ordered InCl$_{0.25}$I$_{0.75}$ (space group Cmmm, No. 65), Br substitutional on Cl (Br$_{Cl}$), 1-in-4 replacement by HSE -> theoretical widest gap near the Fermi level 1.704 eV, theoretical gap between filled and empty levels 1.704 eV
SrCu$_2$O$_3$ (strontium copper oxide) (space group Cmmm, No. 65), Cl substitutional on O (Cl$_{O}$) (6-fold site), 1-in-18 replacement by r²SCAN -> density of states within about 0.4 eV of the Fermi level 0.311 states/eV per atom
Ti$_5$Ge$_3$ (titanium germanide) (space group P$\bar{3}$1m, No. 162), Sn substitutional on Ge (Sn$_{Ge}$), 1-in-18 replacement by r²SCAN -> substitution energy 1.2 eV
(11$\bar{2}$0) ordered CaAuP$_{0.5}$Sb$_{0.5}$ surface (space group P3m1, No. 156), t$_{film}$ = 8.9 Å by r²SCAN -> ionization energy 4.0 eV
Cs$_2$VBr$_6$ (cesium vanadium bromide) (space group Fm$\bar{3}$m, No. 225) by HSE -> largest spin moment on one atom 1.105 μB
MnCo$_2$Ge (manganese cobalt germanide) (space group Fm$\bar{3}$m, No. 225), Na substitutional on Ge (Na$_{Ge}$), 12.5% Na-doped by r²SCAN -> density of states within about 0.4 eV of the Fermi level 0.485 states/eV per atom, spin polarisation near the Fermi level 39.34 %, net spin moment of the cell 37.58 μB, largest spin moment on one atom 3.244 μB
BaCuSi (barium copper silicide) (space group P2$_1$3, No. 198), (001) slab, t$_{film}$ = 6.5 Å by r²SCAN -> work function 2.8 eV
ordered W$_{0.5}$Mo$_{0.5}$S$_{0.5}$Te$_{1.5}$ (space group P3m1, No. 156), Br substitutional on S (Br$_{S}$) (next to 3 Mo), 1-in-6 replacement by HSE (remark: doubtful: a missing or small moment may come from starting with too little spin, or none) -> net spin moment of the cell 0.000 μB, largest spin moment on one atom 0.000 μB